Calculated properties

With PBE, we obtain for zircon-type scandium orthoarsenate a computed smallest valence-to-conduction band gap at the same k-point of 3.534 eV.
Calculations on lanthanum yttriate (LaYO₃) (#156) (under 6 GPa) with PBEsol yield a computed smallest valence-to-conduction band gap at the same k-point of 4.328 eV.